Calculated properties

Task: estimate the r²SCAN result for Sc3ZrO (Cm).
Answer: shear modulus 49 GPa and E 124 GPa

Task: estimate the r2SCAN+rVV10 result for TeSeO4 (P21).
Answer: shear modulus 27 GPa and E 64 GPa

Q: What does r²SCAN give for VRh (No. 141)?
A: The shear modulus is 79 GPa and the E is 212 GPa.

Q: What does r²SCAN give for tetragonal CoS (P4/nmm)?
A: The shear modulus is 26 GPa.

Task: estimate the r²SCAN result for Li4TaO4 (No. 87).
Answer: shear modulus 43.3 GPa and E 111 GPa

Task: estimate the r²SCAN result for Ni3Pt2Cu3 (R-3m).
Answer: shear modulus 78 GPa and E 208 GPa

Q: What does r²SCAN give for V6CoP (No. 200)?
A: The shear modulus is 104 GPa and the E is 268 GPa.

Q: What does r2SCAN+U give for Cu10Fe2Sc11ZrO25N (No. 6)?
A: The shear modulus is 47 GPa and the E is 128 GPa.

Q: What does r2SCAN+U give for CrRuO4 (I41md)?
A: The shear modulus is 83 GPa and the E is 221 GPa.

Q: What does r²SCAN give for Ca2TiReO6 (No. 2)?
A: The shear modulus is 95 GPa and the E is 241 GPa.

Task: estimate the r²SCAN result for BaB2C4 (Ama2).
Answer: shear modulus 65 GPa and E 166 GPa

Task: estimate the r2SCAN+rVV10 result for Hg4InSbSe4 (R3m).
Answer: shear modulus 13 GPa and E 37 GPa